Calculated properties

compound	space group	system	method	result
ordered Ir₃Si₀.₅Ge₀.₅	#121	+2.25% uniaxial strain parallel to [001]	r²SCAN+SOC	volume 14 Å³ per atom
KTlS	#156	-	GGA-PBEsol	θD^el 139.9 K